DFT results

* niobium sulfide Nb3S4 [P6_3/m], nickel at the niobium position, site fraction 1/12: DFT-PBEsol substitution energy 2.1 eV
* magnesium scandium titanium sulfide Mg2ScTi3S8 [R-3m], nitrogen at the sulfur position (next to 1 Mg and 3 Ti), site fraction 1/16: DFT (r2SCAN) substitution energy 0.7 eV